Computed values

| Crystal | System | Functional | Remark | Result |
|---|---|---|---|---|
| the reaction HF* → F* + H* on Mo(110) precovered with 10.7 F per nm² | 1.12 nm² cell | harmonic transition-state theory on optB88-vdW//rev-vdW-DF2 | the same calculation in rev-vdW-DF2 missed its lab check on clean surfaces' barriers; the layer rearranges into a higher form than its reference, and a lower one may exist; the layer has a lower arrangement that the search missed | lg(k_rev/s⁻¹) at 300 °C, site-normalised, unit coverages -0.7 |
| surface reaction TiI4(ads) → TiI3(ads) + I(ads) on C49-TiSi2(021) with Si termination (lattice parameters a < c < b) | - | harmonic transition-state theory on r²SCAN+rVV10//rev-vdW-DF2 | the same calculation in rev-vdW-DF2 missed its lab check on barriers; the saddle has no imaginary mode on a rigid slab; the surface itself rearranges; it probably has a faster way to split | lg(k_rev/s⁻¹) at 300 °C, site-normalised, unit coverages 6.2; common logarithm of the reaction probability per molecule striking the surface from the gas at 300 °C 0.0 |
| the reaction AlHF* → AlF* + H* on Ru(0001) | - | harmonic transition-state theory on r²SCAN+rVV10//rev-vdW-DF2 | the same calculation in rev-vdW-DF2 missed its lab check on barriers | lg(k_rev/s⁻¹) at 300 °C, site-normalised, unit coverages 12.6 |
| SiI2CH3(a) → CH3(a) + SiI2(a) at the Si-terminated MoSi2(112) surface, tetragonal polymorph | - | harmonic transition-state theory on RPBE//rev-vdW-DF2 | a pose with a barely broken bond is lower; only an estimate, as no saddle converged | lg(k_rev/s⁻¹) at 300 °C, site-normalised, unit coverages 0.5 |
| AlI2* + CuI* → AlI3* + Cu* on θ-CuAl2(001) (Al termination) | - | harmonic transition-state theory on r²SCAN+rVV10//rev-vdW-DF2 | the same calculation in rev-vdW-DF2 missed its lab check on barriers; the surface itself rearranges; the saddle is only one stage's, and another may be higher; DFT didn't follow the whole path | lg(k_rev/s⁻¹) at 300 °C, site-normalised, unit coverages 9.5 |